DFT results

| Formula | Symmetry | Theory | Remark | Highest zone-center phonon [cm-1] |
|---|---|---|---|---|
| ZnTiF6 | R-3 | DFT-PBEsol | without LO-TO splitting | 653 |
| CaLu2AlO | P4/mmm | DFT-PBEsol | without LO-TO splitting | 440 |